Simulation summary

Calculations on MoSSe in #8 with LDA yield a theoretical lowest direct bandgap of 1.302 eV.
Calculations on the (001) surface of Ru in Fm-3m (13.1 Å film) with LDA yield a density of states N(E) averaged over approximately EF ± 0.2 eV of 1.304 states/eV per atom.
With revTPSS, we obtain for a neutral hydrogen interstitial in CdO in #216 (32-atom simulation cell, O-rich chemical potentials) (remark: doubtful: it includes the strain energy of another functional's geometry) a formation energy E_f of -0.11 eV.
Calculations on VGe3 in #223 with PBE yield a density of states N(E) averaged over approximately EF ± 0.4 eV of 0.637 states/eV per atom, a spin polarisation near the Fermi level of -7.96 % and a maximum site-projected spin moment of 1.571 μ_B.
With PBE, we obtain for phosphorus on the silicon site in SiGe in #156 (site fraction 1/18) an a-axis lattice constant of 3.945 Å, a c of 6.513 Å, an average nearest-neighbor distance at the 4-coordinate dopant site of 2.413 Å and a relative variation of the volume per atom of 0.044 %.
Calculations on the (11-20) LiCuSn2 surface in #164 (4.2 Å slab) with PBE yield a work function of 4.27 eV.
Measurements on HfN (Fm-3m) find a work function of 3.7 eV. With AM05, we obtain for the (10-10) HfN surface in #194 (13.6 Å slab) a work function of 3.06 eV.
Calculations on an isolated sheet of Ga4TeSe3 with PBE+D3(BJ) yield a theoretical E_gap of 1.69 eV.
Calculations on a neutral Mn vacancy in LiMn2InTe4 in I-42m (32-atom cell) with r²SCAN yield a mean radial shift ⟨Δr⟩ of the defect's first neighbours (negative if inward) of -0.061 Å and a maximum host-atom displacement Δr_max of 0.115 Å.
With vdW-DF-cx, we obtain for Na2Se2S in #36 an average electron effective mass of 0.36 m₀.
Calculations on the (11-20) GaAlInP3 surface in #156 (9.9 Å slab) with r2SCAN+D3(BJ)-ATM yield a surface energy σ of 0.94 J/m2.
With LDA, we obtain for the (100) W2MoSi6 surface in #12 (17.6 Å slab) a work function of 4.87 eV.